| Formula | Symmetry | Case | Method | Result |
|---|---|---|---|---|
| cristobalite-type GeO2 | P41212, #92 | biaxially strained by +2.4% in the (001) plane, cell otherwise fixed | PET-OMat-S (machine-learned potential) | strain energy 2.892 meV atom⁻¹; average in-plane stress (tensile positive) 1.166 GPa |
| TaRuRhCo | Pmmm | -1.5% uniaxial strain along [010] | DFT-PBEsol | density of states within about 0.2 eV of the Fermi energy 0.880 states/eV per atom; mean Fermi speed 3.899 10⁵ m/s; strain energy 2.324 meV atom⁻¹; uniaxial tensile stress (negative in compression) -3.794 GPa |